Calculated properties

PBEsol on r²SCAN+rVV10 geometries gives a polar orthorhombic Hf0.5Zr0.5O2(111) thin film (space group Pca2_1) with platinum (111) top and bottom electrodes shorted together (6 cation planes thick, ordered alloy, fcc Pt strained to fit the film, abrupt single-domain model, polarization counted from cubic fluorite, with 1/2 H added for each outermost cation at its top interface, polarized toward the top interface) (remark: not checked against measurements; an electrode reconstructed; an electrode reconstructed in the reference capacitor) a ΔΦBn (top interface, vs. stoichiometric interface) of -0.22 eV.
PBEsol ΔSCF on r²SCAN+rVV10 geometries predicts that a surface Ge atom (bonded to H and 2 Ge, and to Ga of the adsorbate; 0.2 Å above the adsorbate-free surface's top heavy atom) beside reacted GaMe3 (split into C2H6Ga (on Ge) and CH3 (on Ge)) on H-covered Ge(100)-p(2×1) with all dimers doubly occupied (one H per dimer Ge) (coverage 0.78 × 10¹⁴ cm⁻²) (remark: its lab check passed, but had no case like this; a 3p hole stands in for the 3d one; other products may be lower) has a Ge 3d5/2 core ionization energy (relative to the vacuum level of the surface with no adsorbate, calibrated using one experimental peak) of 33.66 eV and a Ge 3d5/2 relative binding energy (substrate line set to zero) of -0.04 eV.
r2SCAN gives an In atom (bonded to 7 O; to 6 O without the defect; 3.10 Å from the defect) at an O vacancy holding two H (charge +2; as one H on metal and a hydroxyl; the missing O was bonded to 1 In and 3 Zn; nearest metals Zn at 1.9 Å, Zn at 2.0 Å, In at 2.2 Å, Zn at 2.2 Å and Zn at 2.8 Å) in amorphous indium-zinc oxide (1:2 In:Zn) (remark: such values missed their lab check, which had only other elements; a learned potential made the glass) a C_Q (e²qQ/h) of ¹¹⁵In of -179 MHz and an EFG asymmetry parameter η of 0.84.
PBEsol on HSE06 geometries predicts that the F–Ge complex (F_O–Ge_La) in hexagonal lanthanum oxide (space group P-3m1, No. 164) (charge +1, spin 1/2, on the O site with 6 La at a mean 2.73 Å, about Cs symmetry, nucleus: Ge with 4 O at 1.88 to 1.93 Å, part of the defect and with the most spin) (remark: this charge is never the stable one; the isotropic part lacks core polarization) has an a_iso(⁷³Ge) of -644 MHz and a ⁷³Ge anisotropic hf coupling A_aniso (A∥ = A_iso + 2A_aniso) of -9.61 MHz.